Simulation summary

antimony impurity occupying silicon site 2 in plane 4, surrounded by 4 Si, at an amorphous Pt0.50Si0.50 contact on silicon (sample 1) by r2SCAN => change in volume relative to the undoped structure 7.86 Å^3, residual energy following removal of the dopant impurity -9e-05 eV, size of the volume change retained after the dopant is taken out 0.46 Å^3
O/Ru(0001) system after a total O2 exposure of 30 L at T = 400 K by the mean of r2SCAN and BEEF-vdW => differential adsorption energy ΔE_diff of the last O adatoms -1.92 eV, average adsorption energy E_ads per oxygen adatom -2.39 eV
elementary silicon diffusion step along the O–Si⁴⁺–O linkage in model A of the Si(001)–SiO2 boundary (around site 1, Si–O–Si = 118° and 132°) by HSE06 (CP2K, on relaxed structures) => formation energy with the atom's chemical potential taken in crystalline Si 4.72 eV, site energy difference (final site minus initial site) -0.948 eV
In for Si in plane 5 (site 1, with 1 Ge and 3 Si as neighbours) at a contact of amorphous Ni0.50(Si,Ge)0.50 on Si0.5Ge0.5, sample 4 by r2SCAN (VASP, relaxed, spin orbit: False) => E_seg (bulk → site) -0.0496 eV, change in n-type Schottky barrier height 0.644 eV, change in volume relative to the undoped structure 6.55 Å^3